Simulation summary

With HSE, we obtain for Sr₁₆LuSc₁₅O₄₀ (#8) a computed minimum direct band gap of 5.44 eV and a computed energy gap including spin-orbit interaction of 5.33 eV. With the study of a defect (r2SCAN, against HSE06's band edges), we obtain for a Cl interstitial (Clᵢ) in perovskite YGaO₃ a defect formation energy E_f (E_F at midgap, most favorable chemical potentials) of 7.78 eV and a ΔE_f of the interstitial (E_F at mid-gap, μ of the pure element) of 6.58 eV. With rev-vdW-DF2, we obtain for Sb2Se (P-3m1) a ρ of 6.15 g cm⁻³, an energy relative to competing phases of 5 meV/atom and a DOS(E_F) of 0.06 per eV per atom. With HSE, we obtain for Ba₂ZnAs₂ (#72) a computed E_g of 1.2 eV. With r2SCAN+rVV10, we obtain for La₃CuSiS₇ (#173) a ρ of 4.54 g cm⁻³, an energy relative to competing phases of -55 meV/atom and a cohesive energy of 5.50 eV per atom. Calculations on SiS (Pnma) with optB86b-vdW yield a magnetic moment per atom of 0.0 Bohr magnetons per atom. Calculations on ThCoSn (P-62m) with r²SCAN yield a magnetic moment per atom of 0.0 Bohr magnetons per atom. With r2SCAN+rVV10, we obtain for InTa₂Se₄ (#44) a shear elastic modulus of 27 GPa and an E-modulus of 69 GPa. Calculations on BaTi₂Ir₂ (#139) with r²SCAN yield a magnetic moment per atom of 0.0 Bohr magnetons per atom. With r²SCAN, we obtain for a neutral Ca vacancy in Ca2Au5Zn5 (Pmmm) (Ca-rich) a formation enthalpy of 2.9 eV. With r2SCAN+rVV10, we obtain for Ta4BeAl (I422) a K_0 of 198 GPa. Calculations on the MgSeO₄ (011) surface (#63) with r2SCAN+rVV10 yield a γ_surf of 0.7 J/m^2. With r²SCAN, we obtain for Zr₂CN (#166) a shear elastic modulus of 177 GPa and an E-modulus of 428 GPa. Calculations on the (010) surface of La2CuO4 (Cmce) with RPBE yield an adsorption energy of intact H₂ (RPBE) of -0.12 eV. With r²SCAN, we obtain for CsPO₃ (#62) a cell volume per atom of 20 Å³ per atom. Calculations on a neutral Cu vacancy defect (Vac_Cu) in IrCuBe₂ (#225) (Cu-rich chemical potentials) with r²SCAN yield a formation enthalpy of 1.1 eV.